DFT results

Q: What does DFT (r2SCAN) give for Mg2Cd3S3Te2 [No. 160] (ε_[11-20] = +0.8%, uniaxial)?
A: The lowest zone-centre optic mode frequency (negative when imaginary) is 25.24 cm-1.

Q: What does DFT (r2SCAN) give for PdPt7Si4 [No. 121]?
A: The lowest zone-centre optic mode frequency (negative when imaginary) is 80.92 cm-1.

Task: estimate the DFT-PBEsol result for Ti3Pt2PdCu2Al [Amm2].
Answer: lowest zone-centre optic mode frequency (negative when imaginary) 70.55 cm-1

Task: estimate the MACE-MPA-0 (machine-learned potential) result for HInS2 [R3m].
Answer: lowest zone-centre optic mode frequency (negative when imaginary) 141.7 cm-1

Task: estimate the DFT-PBEsol result for CaAuAg3 [No. 107].
Answer: lowest zone-centre optic mode frequency (negative when imaginary) 73.86 cm-1

Task: estimate the DFT (r2SCAN) result for HgO [No. 87].
Answer: lowest zone-centre optic mode frequency (negative when imaginary) 44.10 cm-1, average κ_L at 300 K 2.314 W/(m·K), lattice contribution to the thermal conductivity normal to the c axis at 300 K 2.848 W/(m·K), κ_L along the c axis at 300 K 1.247 W/(m·K) and orientation-averaged phonon thermal conductivity at 300 K for isotopically pure material 2.319 W/(m·K)

Q: What does DFT (r2SCAN) give for Y4GaN5 [No. 71]?
A: The lowest zone-centre optic mode frequency (negative when imaginary) is -237.8 cm-1.

Q: What does DFT-PBEsol give for MgCdSeTe [No. 160]?
A: The lowest zone-centre optic mode frequency (negative when imaginary) is 38.02 cm-1.

Q: What does DFT (r2SCAN) give for InBiO2 [No. 194] ((11-20)-plane biaxial strain: -2.4%)?
A: The lowest zone-centre optic mode frequency (negative when imaginary) is 30.51 cm-1.

Q: What does DFT (r2SCAN) give for CdRhNiIn [F-43m]?
A: The lowest zone-centre optic mode frequency (negative when imaginary) is 131.2 cm-1.

Q: What does PET-OMat-S (machine-learned potential) give for NbPdPt [No. 107]?
A: The lowest zone-centre optic mode frequency (negative when imaginary) is 122.3 cm-1.

Q: What does PET-OMat-S (machine-learned potential) give for Mg2CdSc6Hg3 [Cmmm]?
A: The lowest zone-centre optic mode frequency (negative when imaginary) is 40.83 cm-1.